We ran DFT (r2SCAN) on ruthenium-site germanium in cubic RuSi [Pm3̄m] (remark: not checked against measurements) and found that its formation energy relative to that of Ge's most stable site (extreme Ru-rich limit, where a native defect costs no energy) is 3.23 eV, its formation energy relative to that of Ge's most stable site (extreme Si-rich limit, where a native defect costs no energy) is 1.77 eV and its formation energy relative to that of Ge's most stable site (chemical potentials midway between their two extremes) is 2.50 eV. We ran RPBE on platinum-site germanium in orthorhombic PtSi [Pnma] (remark: not checked against measurements; the crystal distorts easily, so it may depend on the cell) and found that its formation energy relative to that of Ge's most stable site (extreme Pt-rich limit, where a native defect costs no energy) is 2.29 eV, its formation energy relative to that of Ge's most stable site (extreme Si-rich limit, where a native defect costs no energy) is 1.14 eV and its formation energy relative to that of Ge's most stable site (chemical potentials midway between their two extremes) is 1.72 eV.